Simulation summary

| Crystal | Case | Theory | Remark | Segregation energy from a substitutional site in bulk W (negative if bound) (most stable site) [eV] |
|---|---|---|---|---|
| W (bcc) sigma-5 (210)[001] symmetric tilt boundary containing Ru | A = 0.90 nm² per solute | r2SCAN | this method missed its lab check | -1.47 |